Simulation summary

fcc Ir Σ27 (1 -4 1)/(-11 -4 5) asymmetric grain boundary (θ = 35.4°) with interstitial O, site ranked 16 of 123 by stability with a machine-learned interatomic potential (1 = most stable), 1.06 solute atoms/nm² | r2SCAN (remark: the solute changed the boundary's structure) | minimum O-Ir internuclear distance: 1.97 Å | Bader charge of the O solute: -0.90 e | Voronoi volume of the O solute: 12.7 Å^3